Calculated properties

Task: estimate the RPBE on r2SCAN+rVV10 geometries result for a polar Pca2_1 Hf0.5Zr0.5O2(001) slab between the (110) faces of two nickel electrodes shorted together (monodomain ordered-alloy ferroelectric 8 cation layers thick, fcc Ni constrained to its in-plane lattice, abrupt interfaces, polarization with respect to Fm-3m fluorite) (remark: the same calculation in r2SCAN+rVV10 missed its lab check; includes any change in the interface's bonding).
Answer: switching-induced shift of the electron injection barrier (P away from minus toward the electrode) -0.55 eV

Q: What does RPBE on r2SCAN+rVV10 geometries give for a shorted capacitor of wurtzite Al0.75Sc0.25N (0001) between W(110) electrodes (8 cation planes thick, ordered alloy with zigzag chains of the rarer cation, bcc W strained to fit the film, abrupt single-domain model) (remark: the same calculation in r2SCAN+rVV10 missed its lab check; the electrode is strained by up to 6.7%; includes any change in the interface's bonding)?
A: The switching-induced shift of the electron injection barrier (P away from minus toward the electrode) is -0.86 eV.

Q: What does RPBE on r2SCAN+rVV10 geometries give for a shorted capacitor of tetragonal (P4mm) PbTiO3 (001) between SrO-ended SrRuO3(001) electrodes (17 cation planes thick, ending in TiO2, at -3% biaxial strain, cubic perovskite SrRuO3 strained to fit the film, abrupt single-domain model) (remark: the same calculation in r2SCAN+rVV10 missed its lab check; sensitive to spin; carriers spilled into the film in r2SCAN+rVV10, so barriers and fields reflect a pinned band edge, not the interface; includes any change in the interface's bonding)?
A: The switching-induced shift of the electron injection barrier (P away from minus toward the electrode) is 2.45 eV.

Q: What does PBEsol with a finer k-mesh on r2SCAN+rVV10 geometries give for a polar Pca2_1 Hf0.5Zr0.5O2(001) slab between the (110) faces of two molybdenum electrodes shorted together (8 cation planes thick, ordered alloy, bcc Mo strained to fit the film, abrupt single-domain model, polarization counted from cubic fluorite, with Y in place of all the outermost cations and 1/2 O removed for each outermost cation at its top interface, at the bottom electrode) (remark: the same calculation in r2SCAN+rVV10 missed its lab check; includes any change in the interface's bonding)?
A: The switching-induced shift of the electron injection barrier (P away from minus toward the electrode) is 0.14 eV.

Task: estimate the TASK on r2SCAN+rVV10 geometries result for (0001)-oriented wurtzite Al0.67Sc0.33N between short-circuited titanium-terminated TiN(111) electrodes (8 cation planes thick, ordered alloy with zigzag chains of the rarer cation, rock-salt TiN strained to fit the film, abrupt single-domain model, with 1 N added for each outermost cation at its top interface, at the bottom electrode) (remark: the same calculation in r2SCAN+rVV10 missed its lab check; the electrode is strained by up to 5.6%; an electrode reconstructed; includes any change in the interface's bonding).
Answer: switching-induced shift of the electron injection barrier (P away from minus toward the electrode) -1.11 eV

Task: estimate the r2SCAN+rVV10 result for a tetragonal PbTiO3(001) thin film (space group P4mm) with platinum (001) top and bottom electrodes shorted together (17 cation planes thick, ending in TiO2, fcc Pt strained to fit the film, abrupt single-domain model, with Zr in place of all the outermost cations at its top interface, at the top electrode) (remark: this method missed its lab check; a band edge is near the Fermi level in r2SCAN+rVV10, so carriers may spill into the film; includes any change in the interface's bonding).
Answer: switching-induced shift of the electron injection barrier (P away from minus toward the electrode) -1.31 eV, ΔφBn on switching P from pointing toward the electrode to pointing away from it, scaled to the thick-film limit -1.24 eV and effective screening length of the electrodes -0.060 Å

Q: What does PBEsol on r2SCAN+rVV10 geometries give for a shorted capacitor of polar (Pca21) HfO2 (001) between Ag(111) electrodes (8 cation planes thick, fcc Ag strained to fit the film, abrupt single-domain model, polarization counted from cubic fluorite) (remark: the same calculation in r2SCAN+rVV10 missed its lab check; includes any change in the interface's bonding)?
A: The switching-induced shift of the electron injection barrier (P away from minus toward the electrode) is 0.38 eV.

Q: What does PBEsol on r2SCAN+rVV10 geometries give for a short-circuited LaNiO3(001)/wurtzite AlN(0001)/LaNiO3(001) capacitor with LaO-terminated electrodes (8-cation-layer film, LaNiO3 (cubic perovskite) strained to the film lattice, abrupt monodomain model) (remark: the same calculation in r2SCAN+rVV10 missed its lab check; an electrode reconstructed; a band edge is near the Fermi level in r2SCAN+rVV10, so carriers may spill into the film; includes any change in the interface's bonding)?
A: The switching-induced shift of the electron injection barrier (P away from minus toward the electrode) is 3.97 eV.

Q: What does RPBE on r2SCAN+rVV10 geometries give for a polar Pca2_1 HfO2(001) slab between the (111) faces of two copper electrodes shorted together (tFE = 8 cation layers, Cu (fcc) strained to the FE, abrupt interfaces, single domain, P referenced to Fm-3m fluorite) (remark: the same calculation in r2SCAN+rVV10 missed its lab check; the electrode is strained by up to 5.3%; includes any change in the interface's bonding)?
A: The switching-induced shift of the electron injection barrier (P away from minus toward the electrode) is -0.23 eV.

Task: estimate the RPBE on r2SCAN+rVV10 geometries result for a tetragonal PbTiO3(001) thin film (space group P4mm) with rhodium (001) top and bottom electrodes shorted together (17 cation planes thick, ending in PbO, fcc Rh strained to fit the film, abrupt single-domain model) (remark: the same calculation in r2SCAN+rVV10 missed its lab check; includes any change in the interface's bonding).
Answer: switching-induced shift of the electron injection barrier (P away from minus toward the electrode) 0.24 eV

Q: What does RPBE on r2SCAN+rVV10 geometries give for (001)-oriented polar orthorhombic HfO2 (space group Pca2_1) between short-circuited vanadium-terminated VN(111) electrodes (thickness: 8 cation planes, electrodes: VN (B1) strained to the film, model: abrupt single-domain, P reference: cubic fluorite) (remark: the same calculation in r2SCAN+rVV10 missed its lab check; includes any change in the interface's bonding)?
A: The switching-induced shift of the electron injection barrier (P away from minus toward the electrode) is -0.31 eV.

Task: estimate the PBEsol with a finer k-mesh on r2SCAN+rVV10 geometries result for the Mo(110)/wz-Al0.67Sc0.33N(0001)/Mo(110) heterostructure under short-circuit conditions (8 cation planes thick, ordered alloy with zigzag chains of the rarer cation, bcc Mo strained to fit the film, abrupt single-domain model, with 2/3 N added for each outermost cation at its top interface, at the top electrode) (remark: the same calculation in r2SCAN+rVV10 missed its lab check; an electrode reconstructed; includes any change in the interface's bonding).
Answer: switching-induced shift of the electron injection barrier (P away from minus toward the electrode) 0.12 eV

Q: What does r2SCAN+rVV10 give for a tetragonal PbTiO3(001) thin film (space group P4mm) with silver (001) top and bottom electrodes shorted together (17 cation planes thick, ending in PbO, fcc Ag strained to fit the film, abrupt single-domain model) (remark: this method missed its lab check; the electrode is strained by up to 5.0%; sensitive to the k-mesh; a band edge is near the Fermi level in r2SCAN+rVV10, so carriers may spill into the film; includes any change in the interface's bonding)?
A: The switching-induced shift of the electron injection barrier (P away from minus toward the electrode) is 1.43 eV, the ΔφBn on switching P from pointing toward the electrode to pointing away from it, scaled to the thick-film limit is 2.17 eV and the effective screening length of the electrodes is 0.105 Å.

Task: estimate the r2SCAN+rVV10 result for a short-circuited SrMoO3/KNbO3/SrMoO3 (001) capacitor with a tetragonal P4mm film and SrO-terminated electrodes (tFE = 17 cation layers, NbO2-terminated, cubic perovskite SrMoO3 strained to the FE lattice, sharp interfaces, single domain) (remark: this method missed its lab check; sensitive to the k-mesh; carriers spilled into the film in r2SCAN+rVV10, so barriers and fields reflect a pinned band edge, not the interface; rough, as the potential in the film isn't linear; includes any change in the interface's bonding).
Answer: switching-induced shift of the electron injection barrier (P away from minus toward the electrode) 0.00 eV, ΔφBn on switching P from pointing toward the electrode to pointing away from it, scaled to the thick-film limit -0.01 eV and effective screening length of the electrodes -0.001 Å

Q: What does PBEsol with a finer k-mesh on r2SCAN+rVV10 geometries give for a shorted capacitor of polar (Pca21) Hf0.5Zr0.5O2 (001) between Ti-ended TiN(111) electrodes (6 cation planes thick, ordered alloy, rock-salt TiN strained to fit the film, abrupt single-domain model, polarization counted from cubic fluorite) (remark: the same calculation in r2SCAN+rVV10 missed its lab check; the film is so thin that its interfaces distort its middle; includes any change in the interface's bonding)?
A: The switching-induced shift of the electron injection barrier (P away from minus toward the electrode) is 0.30 eV.

Q: What does LDA on r2SCAN+rVV10 geometries give for the Pt(111)/wz-Al0.67Sc0.33N(0001)/Pt(111) heterostructure under short-circuit conditions (8 cation planes thick, ordered alloy with zigzag chains of the rarer cation, fcc Pt strained to fit the film, abrupt single-domain model, with 1/3 N removed for each outermost cation at its top interface, at the bottom electrode) (remark: the same calculation in r2SCAN+rVV10 missed its lab check; a band edge may be pinned at the Fermi level; includes any change in the interface's bonding)?
A: The switching-induced shift of the electron injection barrier (P away from minus toward the electrode) is -0.52 eV.

Task: estimate the PBEsol on r2SCAN+rVV10 geometries result for a short-circuited SrIrO3/KNbO3/SrIrO3 (001) capacitor with a tetragonal P4mm film and IrO2-terminated electrodes (tFE = 17 cation layers, KO-terminated, cubic perovskite SrIrO3 strained to the FE lattice, sharp interfaces, single domain) (remark: the same calculation in r2SCAN+rVV10 missed its lab check; sensitive to spin; a band edge may be pinned at the Fermi level; includes any change in the interface's bonding).
Answer: switching-induced shift of the electron injection barrier (P away from minus toward the electrode) 0.84 eV

Q: What does RPBE on r2SCAN+rVV10 geometries give for (0001)-oriented wurtzite Ga0.67Sc0.33N between short-circuited tantalum-terminated TaN(111) electrodes (8 cation layers thick, ordered alloy with zigzag minority-cation chains, rock-salt TaN strained to match the film, single domain) (remark: the same calculation in r2SCAN+rVV10 missed its lab check; the electrode is strained by up to 6.5%; an interface reacted; includes any change in the interface's bonding)?
A: The switching-induced shift of the electron injection barrier (P away from minus toward the electrode) is 0.68 eV.

Task: estimate the LDA on r2SCAN+rVV10 geometries result for a shorted capacitor of tetragonal (P4mm) PbTiO3 (001) between TiN(001) electrodes (17 cation planes thick, ending in PbO, rock-salt TiN strained to fit the film, abrupt single-domain model) (remark: the same calculation in r2SCAN+rVV10 missed its lab check; the electrode is strained by up to 8.1%; carriers spilled into the film in r2SCAN+rVV10, so barriers and fields reflect a pinned band edge, not the interface; includes any change in the interface's bonding).
Answer: switching-induced shift of the electron injection barrier (P away from minus toward the electrode) -0.05 eV

Q: What does PBEsol on r2SCAN+rVV10 geometries give for a polar Pca2_1 Hf0.5Zr0.5O2(111) slab between the (0001) faces of two ruthenium electrodes shorted together (6 cation planes thick, ordered alloy, hcp Ru strained to fit the film, abrupt single-domain model, polarization counted from cubic fluorite, with 1/2 F added for each outermost cation at its top interface, at the top electrode) (remark: the same calculation in r2SCAN+rVV10 missed its lab check; includes any change in the interface's bonding)?
A: The switching-induced shift of the electron injection barrier (P away from minus toward the electrode) is -0.31 eV.

Q: What does spin-polarized r2SCAN+rVV10 on geometries relaxed without spin give for a shorted capacitor of wurtzite Al0.67Sc0.33N (0001) between Ru-ended RuAl(001) electrodes (8 cation planes thick, ordered alloy with zigzag chains of the rarer cation, CsCl-type RuAl strained to fit the film, abrupt single-domain model) (remark: the same calculation in r2SCAN+rVV10 missed its lab check; the electrode is strained by up to 5.5%; includes any change in the interface's bonding)?
A: The switching-induced shift of the electron injection barrier (P away from minus toward the electrode) is 0.65 eV.

Task: estimate the RPBE on r2SCAN+rVV10 geometries result for a shorted capacitor of wurtzite GaN (0001) between Ru(0001) electrodes (8 cation planes thick, hcp Ru strained to fit the film, abrupt single-domain model) (remark: the same calculation in r2SCAN+rVV10 missed its lab check; includes any change in the interface's bonding).
Answer: switching-induced shift of the electron injection barrier (P away from minus toward the electrode) -0.53 eV

Q: What does PBEsol on r2SCAN+rVV10 geometries give for a slab of hexagonal wurtzite Al0.67Sc0.33N(0001) in contact on both sides with the Ti-terminated surface of short-circuited TiB2(0001) electrodes (8 cation layers thick, ordered alloy with zigzag minority-cation chains, AlB2-type TiB2 strained to match the film, abrupt interfaces, single domain) (remark: the same calculation in r2SCAN+rVV10 missed its lab check; the electrode is strained by up to 6.8%; sensitive to spin; includes any change in the interface's bonding)?
A: The switching-induced shift of the electron injection barrier (P away from minus toward the electrode) is -1.02 eV.

Task: estimate the PBEsol on r2SCAN+rVV10 geometries result for a shorted metal-insulator-metal capacitor with RhAl(110) electrodes and a wurtzite GaN(0001) dielectric (8 cation layers, CsCl-type RhAl pseudomorphic to the film, single ferroelectric domain, abrupt junctions) (remark: the same calculation in r2SCAN+rVV10 missed its lab check; the electrode is strained by up to 7.4%; includes any change in the interface's bonding).
Answer: switching-induced shift of the electron injection barrier (P away from minus toward the electrode) -0.68 eV